| compound | case | functional | remark | result |
|---|---|---|---|---|
| HI* + * → H* + I* on Al/Ir-terminated IrAl(110), with * a surface site | - | r²SCAN+rVV10//rev-vdW-DF2 | the same calculation in rev-vdW-DF2 missed its lab check; the saddle is mainly another motion than the bond's breaking | energy barrier for the surface reaction from the adsorbed initial state 0.01 eV; transition-state energy referenced to the vapor-phase reactant -0.74 eV |
| the reaction SiCl3F* → SiCl2F* + Cl* on Si-terminated Mo5Si3(110) | - | RPBE//rev-vdW-DF2 | the reactant is unbound in this method, so this means little | energy barrier for the surface reaction from the adsorbed initial state 0.83 eV |
| splitting of RhO(CH2CHCH2)* into co-products RhO* and CH2CHCH2* on the (111) face of rhodium | - | rev-vdW-DF2 | this method missed its lab check | energy barrier for the surface reaction from the adsorbed initial state 0.66 eV |
| CH3C(CH)CH* dissociation to CH3CCH* + CH* on Mo3Si(110)-Si | - | RPBE//rev-vdW-DF2 | - | energy barrier for the surface reaction from the adsorbed initial state 1.26 eV |
| CH3CCHCCH2(ads) → CH3CCHCCH(ads) + H(ads) on CoSi(100) with mixed Co/Si termination | - | r²SCAN+rVV10//rev-vdW-DF2 | the same calculation in rev-vdW-DF2 missed its lab check; the slab's lower magnetic state isn't used | energy barrier for the surface reaction from the adsorbed initial state 0.31 eV |
| reaction Al(CH3)3* → Al(CH3)2* + CH3* on Al/Ni-terminated NiAl(110) precovered with 4.3 CO per nm² | cell cross-section 0.94 nm^2 | rev-vdW-DF2 | this method missed its lab check on clean surfaces' barriers | energy barrier for the surface reaction from the adsorbed initial state 0.15 eV; transition-state energy referenced to the vapor-phase reactant -0.77 eV; TS energy shift, covered minus clean surface, gas-referenced 0.01 eV |
| elementary step N(CH3)3* + * → CH3N(CH2)CH3* + H* on θ-CuAl2(001) with Al termination | - | RPBE//rev-vdW-DF2 | - | energy barrier for the surface reaction from the adsorbed initial state 1.57 eV; transition-state energy referenced to the vapor-phase reactant 1.36 eV |
| ligand dissociation (Al(N(CH3)2)3I* → Al(N(CH3)2)2I* + N(CH3)2*) on the Al termination of Al3Ti(110) | - | r²SCAN+rVV10//rev-vdW-DF2 | the same calculation in rev-vdW-DF2 missed its lab check | energy barrier for the surface reaction from the adsorbed initial state 0.45 eV |
| AlH2(CH2CHCH2)(ads) → AlH(CH2CHCH2)(ads) + H(ads) on CoAl(110) with mixed Al/Co termination | - | RPBE//rev-vdW-DF2 | the top lies below the separated reactants or products | energy barrier for the surface reaction from the adsorbed initial state 0.01 eV; transition-state energy referenced to the vapor-phase reactant -2.77 eV |
| Ti(NH)Cl2* dissociation into TiCl2* and NH* on the N/Ti-terminated TiN(100) surface | - | optB88-vdW//rev-vdW-DF2 | the same calculation in rev-vdW-DF2 missed its lab check; the barrier may be too low, as DFT didn't follow the whole path | energy barrier for the surface reaction from the adsorbed initial state 2.56 eV |
| the reaction SiHN(C(CH3)(NCH3))(CH3)* → SiN(C(CH3)(NCH3))(CH3)* + H* on Ru(10-15) | - | r²SCAN+rVV10//rev-vdW-DF2 | the same calculation in rev-vdW-DF2 missed its lab check | energy barrier for the surface reaction from the adsorbed initial state 0.04 eV |
| splitting of IrH(PF3)2* into co-products IrH(PF3)* and PF3* on the (111) face of iridium | - | r²SCAN+rVV10//rev-vdW-DF2 | the same calculation in rev-vdW-DF2 missed its lab check; the saddle has no imaginary mode on a rigid slab | energy barrier for the surface reaction from the adsorbed initial state 0.34 eV |
| *NH3 → *NH2 + *H on NH*-precovered Mo(110), 12.5 NH* nm⁻² | cell cross-section 1.12 nm^2 | RPBE//rev-vdW-DF2 | - | energy barrier for the surface reaction from the adsorbed initial state 1.12 eV; reverse activation barrier from the separately adsorbed products 1.36 eV; transition-state energy referenced to the vapor-phase reactant 1.22 eV; TS energy shift, covered minus clean surface, gas-referenced 0.96 eV |
| reaction TiCpCl3* → TiCpCl2* + Cl* on Si-terminated TiSi(210) (axes b < c < a) | - | optB88-vdW//rev-vdW-DF2 | the same calculation in rev-vdW-DF2 missed its lab check | energy barrier for the surface reaction from the adsorbed initial state 0.12 eV; transition-state energy referenced to the vapor-phase reactant -2.05 eV |
| SiBr3N(CH3)2(a) → N(CH3)2(a) + SiBr3(a) on the Si-terminated (111) surface of TiSi2 with the C54 structure | - | optB88-vdW//rev-vdW-DF2 | the same calculation in rev-vdW-DF2 missed its lab check; a lower path, on which other bonds change too, may exist; only an estimate, as no saddle converged; further bonds break past the saddle | energy barrier for the surface reaction from the adsorbed initial state 1.06 eV; transition-state energy referenced to the vapor-phase reactant 0.20 eV |
| the reaction TaNF4* → TaNF3* + F* on N-terminated ε-TaN(10-11) | - | rev-vdW-DF2 | this method missed its lab check | energy barrier for the surface reaction from the adsorbed initial state 0.25 eV |
| elementary step W(CO)3* + * → W(CO)2* + CO* on tetragonal WSi2(112) with Si termination | - | RPBE//rev-vdW-DF2 | - | energy barrier for the surface reaction from the adsorbed initial state 0.87 eV |
| transfer of one H atom from adsorbed cyclo[CH(SiH)CHCHCHCH] to the surface, giving cyclo[CH(Si)CHCHCHCH]*, on the silicon-terminated (10-12) facet of TaSi2 | - | rev-vdW-DF2 | this method missed its lab check | energy barrier for the surface reaction from the adsorbed initial state 0.03 eV |
| reaction Al(CH3CH(CH2)CH3)F2* → AlF2* + CH3CH(CH2)CH3* on Al/Rh-terminated RhAl(110) | - | optB88-vdW//rev-vdW-DF2 | the same calculation in rev-vdW-DF2 missed its lab check | energy barrier for the surface reaction from the adsorbed initial state 0.53 eV; transition-state energy referenced to the vapor-phase reactant -1.61 eV |
| surface reaction C2(ad) → 2 C(ad) on the (Hf,N)-terminated HfN(100) slab | - | optB88-vdW//rev-vdW-DF2 | the same calculation in rev-vdW-DF2 missed its lab check; the program warned about an electronic state | energy barrier for the surface reaction from the adsorbed initial state 3.03 eV |
| SiH2F2(ads) → SiHF2(ads) + H(ads) on NiSi(111) with mixed Ni/Si termination | - | RPBE//rev-vdW-DF2 | the reactant is unbound in this method, so this means little | energy barrier for the surface reaction from the adsorbed initial state 0.33 eV |
| the reaction Si(CH3)3* → Si(CH3)2* + CH3* on Ni(111) | - | optB88-vdW//rev-vdW-DF2 | the same calculation in rev-vdW-DF2 missed its lab check | energy barrier for the surface reaction from the adsorbed initial state 0.38 eV |
| splitting of chemisorbed SiF2I into adsorbed SiFI and a fluorine adatom on Si-terminated CoSi2(111) | - | RPBE//rev-vdW-DF2 | - | energy barrier for the surface reaction from the adsorbed initial state 0.53 eV |
| CHNH2* → CHNH* + H* on the Si-terminated (10-11) surface of hexagonal MoSi2 | - | optB88-vdW//rev-vdW-DF2 | the same calculation in rev-vdW-DF2 missed its lab check | energy barrier for the surface reaction from the adsorbed initial state 1.00 eV |